First-principles data

Mg6S5Se (C2/m, no. 12), substitutional arsenic impurity at the sulfur site (site 2 of 3), 1 out of 20 | BEEF-vdW | total spin moment m_s of the cell 0.998 μ_B | largest atomic spin magnetic moment 0.273 μ_B
2H-MoSe2 (P63/mmc), Ga substituting for Mo, 1 in 8 | r²SCAN+D3(BJ) (remark: doubtful) | total spin moment m_s of the cell 0.253 μ_B | largest atomic spin magnetic moment 0.060 μ_B